First-principles data

CoMn3 (space group No. 71) was studied in r2SCAN meta-GGA, where its formation energy equals -0.12 eV/atom.

Within DFT (PBE), MnNiMgF6 (space group No. 12) is found to have a largest atomic moment of 4.16 μB, a magnetisation of 0.53 T and a lead of parallel spins over the best other order of -43 meV per magnetic atom.